Q: What does PBEsol give for ordered In₀.₇₅Ga₀.₂₅ [Cmmm] (at a pressure of 2 GPa)?
A: The V/N is 22.8 Å³/atom.

Task: estimate the PBEsol result for MnFeCoSn intermetallic [F4̄3m] (at the lattice parameters of MnFeCoGa).
Answer: calculated Eg 0.00 eV